We ran rSCAN on MgZnSi2N4 (Pc) (remark: doubtful: it includes the strain energy of another functional's geometry) and found that its mixing enthalpy with respect to Pna21 ZnSiN2 and Pna21 MgSiN2 is -2.770 meV/atom.